First-principles data

We ran r2SCAN+rVV10 on Sr5Tl3 (I4/mcm) (face: (0 0 1), rich: Sr) and found that its surface energy of the lowest termination of (001) at the Sr-rich limit is 0.39 J/m².